[r²SCAN] V₂TeO₇ (space group P2₁2₁2₁): hole self-trapping energy = 1.18 eV, depth of the self-trapped hole's level = 2.35 eV
[r²SCAN] wadsleyite (Mg₂SiO₄) (space group Imma): hole self-trapping energy = 1.04 eV, depth of the self-trapped hole's level = 2.49 eV
[r2SCAN+rVV10] SnHPO₃ (space group C2/m): hole self-trapping energy = 0.18 eV, depth of the self-trapped hole's level = 1.14 eV
[r²SCAN] zinc tantalum oxide Zn₄Ta₂O₉ (space group P3̄c1): hole self-trapping energy = 0.24 eV, depth of the self-trapped hole's level = 0.96 eV
[r2SCAN+rVV10] CsTeO₂F (space group P2₁/c): hole self-trapping energy = 0.97 eV, depth of the self-trapped hole's level = 2.42 eV
[r²SCAN] magnesium gallium sulfide Mg₁₁Ga₁₈S₃₆ (space group P1): hole self-trapping energy = 1.02 eV, depth of the self-trapped hole's level = 2.12 eV
[r²SCAN] Li₂Ga₂TiGeO₈ (space group R3): hole self-trapping energy = 0.84 eV, depth of the self-trapped hole's level = 2.04 eV
[r²SCAN] Sc2IF5 (space group P4/mmm): hole self-trapping energy = 0.55 eV, depth of the self-trapped hole's level = 1.55 eV, hole hopping barrier = 0.01 eV
[r²SCAN] Ag₂SiS₃ (space group P2₁/c) (remark: no self-trapped carrier was found): hole self-trapping energy = 0.00 eV
[r²SCAN] keatite (SiO₂) (space group P4₃2₁2): hole self-trapping energy = 0.77 eV, depth of the self-trapped hole's level = 2.20 eV
[r²SCAN] sodium copper chloride Na₄CuCl₅ (space group C2/m): hole self-trapping energy = 0.94 eV, depth of the self-trapped hole's level = 2.46 eV
[r²SCAN] zinc beryllium sulfide ZnBe₂S₃ (space group Cc) (remark: no self-trapped carrier was found): hole self-trapping energy = 0.00 eV